Calculated properties

crystal, symmetry, case, theory, net spin on all the Al atoms [electrons], net spin on all the N atoms [electrons], net spin on all the Tc atoms [electrons]
wurtzite AlN, P63mc, "Tc on Al's site, charge -1, spin 5/2, about C3v symmetry", DFT-HSE06, 0.33, 0.89, 3.78